a-SiO2 with a surface OH coverage of 4.1 per nm², H2O adsorbed on a full inhibitor layer of butanoic acid (bound by nPrCOOH + OH* → C4H7O2* + H2O; 3.4 per nm²), surface cell area 1.45 nm², p = 10 Pa; transition-state theory on HSE06-D3(BJ)//r²SCAN+rVV10 (remark: r2SCAN+rVV10 missed its lab check on layers' densities and losses; one patch of a glass that a learned potential made; the slab has a lower form); log10 of the equilibrium fractional coverage by the intact molecule at 250 °C, ignoring reactions: -8.0
amorphous HfO2 with 6.7 F per nm², HfCl4 adsorbed, 1.19 nm² cell, gas at 10 Pa; transition-state theory on optB88-vdW//r²SCAN+rVV10 (remark: not checked against measurements; includes a rearrangement of the surface; one patch of a glass that a learned potential made; the slab has a lower form); log10 of the equilibrium fractional coverage by the intact molecule at 250 °C, ignoring reactions: 0.0
W (110), bare, reaction Mo(NtBu)2(NMe2)2 → Mo(NtBu)(NMe2)2* + NtBu* (Mo(NtBu)2(NMe2)2 = bis(tert-butylimido)bis(dimethylamido)molybdenum) at a full inhibitor layer of aniline (bound by aniline → C6H6N* + ½ H2; 2.7 per nm²), less one molecule per cell,, slab cell with a surface area of 1.48 nm²; rev-vdW-DF2//r²SCAN+rVV10 (remark: not checked against measurements; from a constrained structure, not a true saddle); ΔE‡ relative to the separated reactants: 1.47 eV; energy barrier with respect to the adsorbed state: 2.51 eV; change in transition-state energy on inhibition, inhibited minus uninhibited, most favourable site on each surface: 5.93 eV
hydroxylated wurtzite ZnO(0001), with 5.6 bridging OH per nm², reaction HfCl4 → HfCl3* + Cl* at a full inhibitor layer of aniline (bound by aniline + OH* → C6H6N* + H2O; 4.9 per nm²), less one molecule per cell,, 1.44 nm² cell, gas at 10 Pa; transition-state theory on r²SCAN+rVV10 (remark: not checked against measurements; a product has no bond to the surface, and might desorb; a surface atom is drawn up, over an unknown barrier; from a constrained structure, not a true saddle; other bonds change too; the polar slab has an unscreened field; the top may be a constrained point on the way into the layer; with estimated vibrations); lg(k_rev/s⁻¹), T = 250 °C: -4.6